Simulation summary

transition-state theory on r²SCAN-D4//PBE0-D3(BJ) run on gas-phase reaction SeH(OtBu) → Se + tBuOH (remark: not checked against measurements; the products need a change of spin) finished: log10 k_uni (s⁻¹) in the high-pressure limit at 200 °C = -4.1, log10 k_uni (s⁻¹) in the high-pressure limit at 300 °C = -1.1, log10 k_uni (s⁻¹) in the high-pressure limit at 400 °C = 1.1
RPBE//rev-vdW-DF2 run on SiCl₂I₂* -> SiClI₂* + Cl* on δ-Ni₂Si(100) with Ni termination, in the b < a < c setting (remark: not checked against measurements; a bond is so stretched that an adsorbate may be little more than its pieces) finished: reaction energy with each species adsorbed separately = -1.21 eV
rev-vdW-DF2 run on an adatom of Ni on free-standing monolayer 1T-ZrS2 (remark: such values missed their lab check) finished: E(0/+) - E_VBM = 0.10 eV, E_CBM - E(0/+) = 1.03 eV, (+1/0) transition level referenced to vacuum = -6.49 eV
DFT-HSE06 run on theta-alumina, O vacancy defect complexed with an Al vacancy defect (Vac_O–Vac_Al), charge -2, spin 1/2, on the Al site with 4 O at a mean 1.77 Å and the O site with 3 Al at a mean 1.83 Å, about Cs symmetry, nucleus: Al with 5 O at 1.85 to 1.99 Å, with the most spin, mean of 2 alike finished: ²⁷Al CQ = 5.87 MHz, η_EFG = 0.46, net unpaired spin inside the atomic Voronoi polyhedron = 0.303 electrons, s contribution to the site's PAW-sphere spin magnetisation = 0.034 electrons, p-orbital spin population in the atom's PAW sphere = 0.043 electrons, d-projected spin magnetization within the atom's PAW sphere = 0.013 electrons
DFT-r2SCAN run on amorphous In-Ga-Zn-O (In:Ga:Zn = 1:4:1), O atom (bonded to 2 In and 2 Ga; 3.13 Å from the defect) at interstitial H (charge -1; as a hydroxyl; nearest metals Ga at 2.4 Å, Ga at 2.5 Å, Ga at 2.9 Å, In at 3.1 Å and Ga at 3.3 Å) (remark: not checked against measurements; a learned potential made the glass; metals trap two of the electrons, and in HSE06 such forms are almost never as stable as charge +1; without the cell's charged background, about 0.2 eV higher per unit of positive charge; with the core hole its sign may differ) finished: O 1s binding energy shift in the initial-state approximation, relative to the O mean in the pristine film = -0.22 eV, initial-state O 1s core-level shift (CLS) from the same atom's binding energy in the pristine structure = 0.03 eV
PBE0-D3(BJ) run on gaseous Mo(OH)5 finished: shortest centre–ligand Mo–O bond length = 1.844 angstrom, longest molybdenum-oxygen distance from centre to ligand = 1.900 angstrom, intrinsic atomic orbital charge on the central Mo = 1.84 e, central-atom Mo charge from Bader charge analysis = 2.62 e
scalar-relativistic r²SCAN run on atomic Si (isolated, charge 0), most stable of the spin-unrestricted solutions obtained finished: net number of unpaired spins = 2, highest occupied orbital energy = -4.90 eV
LAK on r²SCAN geometries run on amorphous indium-zinc oxide (2:1 In:Zn), In atom (bonded to 5 O; 2.58 Å from the defect) at an O vacancy (charge +2; the missing O was bonded to 4 In; nearest metals In at 2.0 Å, In at 2.1 Å, In at 2.3 Å, In at 2.6 Å and In at 3.4 Å) (remark: such values missed their lab check, which had only other elements; a learned potential made the glass; the sign means little, as η is near 1) finished: ¹¹⁵In quadrupolar coupling constant C_Q = -162 MHz
harmonic transition-state theory on r²SCAN+rVV10//rev-vdW-DF2 run on reaction ring-C6* → chain-C6* on Al/Ni-terminated NiAl(110), chain-C6: a chain of bare carbon atoms, ring-C6: a ring of bare carbon atoms (remark: the same calculation in rev-vdW-DF2 missed its lab check on barriers) finished: log10 of the forward rate constant in s⁻¹ at 200 °C = 7.8, log10 of the forward rate constant in s⁻¹ at 300 °C = 8.8, log10 of the forward rate constant in s⁻¹ at 400 °C = 9.6, log10 of the reverse rate constant in s⁻¹ at 300 °C = -5.9
transition-state theory on CCSD(T)//PBE0-D3(BJ) run on the gas-phase reaction Ir(MeCp)(chd) + NH3 → Ir(NH2)(chd) + MeCpH, chd: 1,3-cyclohexadiene (remark: not checked against measurements; the saddle lies below the separated products; the barrier from the reactants' complex may be much higher) finished: log10(k_obs/s⁻¹) under pseudo-first-order conditions, 100 Pa co-reactant, 200 °C = -16.7, log10(k_obs/s⁻¹) under pseudo-first-order conditions, 100 Pa co-reactant, 300 °C = -13.4, log10(k_obs/s⁻¹) under pseudo-first-order conditions, 100 Pa co-reactant, 400 °C = -11.1
ωB97M-V//ωB97X-D3(BJ) run on the gas-phase dissociation CF3CF2CH3⁻ (much stretched) → CF3CF2CH2 + H⁻, parent molecule: 1,1,1,2,2-pentafluoropropane (remark: not checked against measurements; the ion is at best metastable) finished: D(0 K) = 2.80 eV
ωB97M-V//ωB97X-D3(BJ) run on bond cleavage in isolated HfCl₃(NSi₂H₆)⁻ giving HfCl₃⁻ + NSi₂H₆ (remark: not checked against measurements) finished: D(0 K) = 4.68 eV